Task: estimate the one-shot HSE06 on r²SCAN+rVV10 orbitals and geometries result for a free-standing (112) film of 10 cation layers cut from tetragonal (P42/nmc) HfO2 (indexed on a 3.6 × 3.6 × 5.2 Å cell, bare) (remark: not checked against measurements; it may have no barrier to the lower form; only metastable).
Answer: γ_surf (mean of both faces) 1.55 J/m² and total energy relative to the bulk m-phase (P21/c) 506.3 meV per cation

Q: What does PBEsol give for the band of the Si-O stretch of OH bonded to Si (mixed with the motion of the slab's own bonds; 2 modes per cell) at the reacting site after the step O-HfI3* + H2O → O-HfI2(OH)* + HI (earlier: HfI4 binds at O-H and loses I as HI) on α-cristobalite SiO₂(101) surface with 4.9 single silanol groups per nm² (simulation cell of 1.6 nm²) (remark: the product may have lower forms)?
A: The average length of the stretching bonds is 1.626 Å.